First-principles data

| Crystal | Symmetry | Functional | Volume [Å³ per atom] |
|---|---|---|---|
| YNiTe | P4/nmm | DFT (PBE) | 23.7 |